Calculated properties

crystal; system; theory; remark; minimum Sn-Ru distance [Å]; net atomic charge of the Sn solute from Bader analysis [e]; additional expansion perpendicular to the boundary plane vs. the clean boundary [Å]
intergranular Sn in hcp Ru (Σ7 (0001) twist boundary); substituting for Ru, 2.26 solute atoms per nm²; r2SCAN; the solute changed the boundary's structure; 2.74; 0.54; 0.11